Calculations on the S_N-Ge_Al complex in w-AlN (charge +1, spin 1/2, about Cs symmetry, nucleus: Al with 4 N at 1.88 to 1.90 Å, 4.92 Å from the atom with the most spin, mean of 2 alike) with PBEsol on HSE06 geometries (remark: this charge is never the stable one) yield an aluminum-27 nuclear quadrupole coupling eQV_zz/h of 1.67 MHz and a N↑ − N↓ in the atom's Voronoi cell of 0.005 electrons.
With r²SCAN on HSE06 geometries, we obtain for Os_Al in sapphire (Al2O3) (charge +2, spin 3/2, about C3 symmetry, nucleus: Al with 6 O at 1.80 to 2.07 Å, 2.9 Å from the atom with the most spin, mean of 3 alike) an aluminum-27 nuclear quadrupole coupling eQV_zz/h of -3.47 MHz and a N↑ − N↓ in the atom's Voronoi cell of 0.004 electrons.